orthorhombic SrYAgTe2Se (space group Cmcm) by HSE06+SOC -> relaxation-time-normalized electrical conductivity of the undoped crystal at 600 K 5.8e-06 ×10¹⁸ per Ω m s
orthorhombic Ba4P2O (space group Cmce) by r2SCAN+SOC (remark: The undoped crystal's own electrons and holes change the coefficient by 10 μV/K or more up to 10¹⁸ per cm³ at 900 K, and the second set's often at heavier doping and lower temperature too. Those values hang on the gap, and on giving electrons and holes the same relaxation time. r2SCAN usually makes a gap too narrow. HSE06 gives these bands a gap of 1.58 eV) -> intrinsic electrical conductivity in the a direction divided by the relaxation time at 600 K 6e-05 ×10¹⁸ per Ω m s, ratio of b-axis electrical conductivity to relaxation time at 600 K without doping 2.2e-05 ×10¹⁸ per Ω m s, intrinsic c-axis conductivity per unit relaxation time (σc/τ) at T = 600 K 6.3e-05 ×10¹⁸ per Ω m s
orthorhombic Zr6O11 (space group Pmm2) by r2SCAN+SOC (remark: The undoped crystal's own electrons and holes change the coefficient by 10 μV/K or more up to 10¹⁸ per cm³ at 600 K and up to 10¹⁹ at 900 K, and the second set's often at heavier doping and lower temperature too. Those values hang on the gap, and on giving electrons and holes the same relaxation time. r2SCAN usually makes a gap too narrow. HSE06 gives these bands a gap of 1.15 eV) -> intrinsic electrical conductivity in the a direction divided by the relaxation time at 300 K 1.4e-05 ×10¹⁸ per Ω m s, ratio of b-axis electrical conductivity to relaxation time at 300 K without doping 8.5e-06 ×10¹⁸ per Ω m s
triclinic Fe(C4H4N8)(SCN)2·2H2O (space group P-1) by r2SCAN+SOC (remark: The undoped crystal's own electrons and holes change the coefficient by 10 μV/K or more up to 10¹⁹ per cm³ at 600 K and up to 10²⁰ at 900 K, and the second set's often at heavier doping and lower temperature too. Those values hang on the gap, and on giving electrons and holes the same relaxation time. r2SCAN usually makes a gap too narrow; The holes are so heavy that they may hop rather than move in bands, which the calculation assumes) -> largest principal value of the undoped σ/τ tensor at 300 K 1.8e-05 ×10¹⁸ per Ω m s, second-largest principal value of intrinsic σ/τ at 300 K 1.4e-05 ×10¹⁸ per Ω m s